Computed values

crystal	space group	theory	E_f [eV per atom]
ordered Rb3Au2Br0.5Cl0.5	I4/mmm	mBEEF	-0.95